With r²SCAN with HSE06 band edges, we obtain for a Nb monovacancy (VNb) in KNb3O8 (potassium triniobate) in No. 63 (4c lattice site at (0, 0.76, 0.25) in reduced coordinates) a transition level above valence band (+3/+2) of 0.61 eV, a transition level below conduction band (+3/+2) of 3.52 eV, a transition level above valence band (+2/+1) of 0.70 eV, a transition level below conduction band (+2/+1) of 3.43 eV, a transition level above valence band (+1/0) of 1.02 eV and a transition level below conduction band (+1/0) of 3.10 eV. With r2SCAN meta-GGA, we obtain for the (01-12) surface plane of CaZr4(PO4)6 (calcium zirconium phosphate) in No. 148 (terminated by P over O, from the bulk band edges) an electron affinity of 3.82 eV. Calculations on a (10-10)-oriented AgCaSb surface in No. 186 (terminated by half a plane of Ca over AgSb, from the bulk band edges) with r²SCAN+rVV10 yield an electron affinity of 1.69 eV. Calculations on a (21-34)-oriented WMg3O6 surface in No. 148 (terminated by MgO over MgO2 and MgW2O5, from the bulk band edges) with r2SCAN meta-GGA yield an electron affinity of 3.29 eV. With PBE0, we obtain for the N-Ge pair (N_i–Ge_Al) in wurtzite aluminum nitride in No. 186 (remark: the host may rearrange around Ge_Al–N_i(-4); Ge_Al–N_i(-4) may not be converged) a transition level above valence band (-2/-4) of 5.78 eV. Calculations on a Te monovacancy (VTe) in zincblende cadmium telluride with HSE06 hybrid DFT yield a net spin moment (charge +2) of 0 μB and a net spin moment (charge 0) of 0 μB. With HSE06 hybrid DFT, we obtain for a (110)-oriented monoclinic YAM surface (terminated by O (out of 3 O) over Y, 2 O (out of 3 O) and O, from the bulk band edges) an electron affinity of 0.83 eV. Calculations on a (001)-oriented RbZn2HP2O8 surface in No. 2 (terminated by H over O and PO, from the bulk band edges) with r2SCAN meta-GGA yield an ionization potential of 6.20 eV. Calculations on V_C migration in Ni2W4C in No. 227 (path: the easiest) with r²SCAN on a learned potential's paths yield a migration barrier of 3.30 eV. Calculations on Zn on Ga's site in Ga2O3 in Pbcn (in the growth that favours it most) with r²SCAN with HSE06 band edges yield a formation energy with Fermi level at valence band top (charge 0) of 2.50 eV and a formation energy with Fermi level at valence band top (charge -1) of 3.98 eV. Calculations on the (100) surface of MgZr2Ag in P4mm (ending in ZrAg over MgZr) with r2SCAN meta-GGA yield a work function of 3.51 eV. With r2SCAN meta-GGA, we obtain for the (111) surface of Ti6Ga2O in Fm-3m (ending in half a plane of O over Ti3Ga) a work function of 4.33 eV.